## CaAl2Te4 [Cccm]
LAK results
remark: doubtful: it includes the strain energy of another functional's geometry
ΔHf: -0.8 eV atom⁻¹

## MoWZr [I4mm]
r²SCAN+rVV10 results
N(E) within ~0.2 eV of EF: 0.669 states/eV per atom
avg. Fermi velocity vF: 5.144 10⁵ m/s

## In2Ga2NAs3 [Cm]
GFN1-xTB (tight binding) results
mean atomic volume: 22 A^3/atom

## Co2FeSb [I4/mmm], -0.5% (001) biaxial strain
GGA-PBEsol results
minimum optical phonon frequency ω_min at the Γ point (imaginary modes negative): 138.2 cm⁻¹